First-principles data

Crystal & System & Theory & Remark & Result \\
\hline
BPSG oxide with atomic ratios B/Si = 3/14 and P/Si = 2/14 (simulation cell Si₂₈B₆P₄O₇₅) & reaction B-O + H2O → B-OH + H-O of one molecule with one B-O bond, at one 1.36 Å bond picked for a low product, with the attacked B bonded to 3 O, and the leaving O to 1 B and 1 Si at an angle of 149° to the bond, in the product & r²SCAN+rVV10 & the glass is a bond-switching model; other bonds change too & Bader charge of the attacked B 2.42 e; Bader charge of the leaving O -1.48 e; Bader charge of the molecule's O -1.44 e; Bader charge of the transferred H 0.67 e \\
amorphous Si₂₈B₂₄N₅₄C₈H₁₀ cell representing SiBCN with 8 at.% H & reaction B-C + NH3 → B-NH2 + H-C of one molecule with one B-C bond, at one 1.62 Å bond picked as typical, with the attacked B bonded to 2 N and 1 C, and the leaving C to 3 B and 1 Si at angles of 104°, 113° and 133° to the bond, in the product & r²SCAN+rVV10 & the glass is a bond-switching model & Bader charge of the attacked B 2.28 e; Bader charge of the leaving C -2.08 e; Bader charge of the molecule's N -1.58 e; Bader charge of the transferred H 0.06 e \\
amorphous sp²-bonded BN & reaction B-N + H2 → B-H + H-N of one molecule with one B-N bond, at one 1.46 Å bond picked as typical, with the attacked B bonded to 3 N, and the leaving N to 3 B at angles of 119° and 129° to the bond, with the molecule beside it, before it reacts & r²SCAN+rVV10 & the glass is a bond-switching model & Bader charge of the attacked B 2.26 e; Bader charge of the leaving N -2.28 e; Bader charge of the molecule's attacking H -0.03 e; Bader charge of the transferred H 0.02 e \\